First-principles data

Rb2K2OBr2 (I4/mmm) / LC-ωPBE / calculated minimum vertical band gap 7.381 eV